| Crystal | Symmetry | Case | Functional | Perpendicular strain ε_⊥ along the (0001) normal [%] |
|---|---|---|---|---|
| InGaAlN3 | P3m1 | -1.6% biaxial strain in the (0001) plane | DFT (PBEsol) | 0.791 |
| wurtzite ZnO | P63mc | +0.8% biaxial strain in the (0001) plane | DFT (PBEsol) | -0.818 |